First-principles data

Within HSE06, the (100) surface of Au4Cu3 (I4/mmm) (7.3 Å film) is found to have a near-Fermi-level density of states (DOS, window half-width ≈ 0.2 eV) of 0.233 states/eV per atom.
Within r2SCAN+SOC, InHf$_5$ (P4/mmm, tetragonal) is found to have a near-Fermi-level density of states (DOS, window half-width ≈ 0.2 eV) of 1.023 states/eV per atom.
Sn$_2$Pd$_4$ScMg(11$\bar{2}$0) surface (R$\bar{3}$m, rhombohedral) (d$_{slab}$ = 4.6 Å) was studied in r2SCAN+SOC, where its near-Fermi-level density of states (DOS, window half-width ≈ 0.2 eV) equals 0.534 states/eV per atom.
The (111) surface of Rh3Ni (Pm-3m) (10.7 Å film) was studied in v2-sregTM, where its near-Fermi-level density of states (DOS, window half-width ≈ 0.2 eV) equals 1.231 states/eV per atom, its spin polarisation near the Fermi level equals -22.87 % and its maximum atom-resolved spin moment equals 0.986 μ_B.